compound	system	functional	remark	mean ICOHP of the intact O–Zn back bonds before modification, for surface O bonded to 1 H of the added atoms [eV]	mean ICOHP of the intact O–Zn back bonds after modification, for surface O bonded to 1 added H [eV]
initially clean wurtzite ZnO(10-10) surface after adsorption of 0.7 HCl molecules per nm²	surface area of 1.34 nm² per cell	r²SCAN+rVV10	from a provisional projection	-2.56	-1.60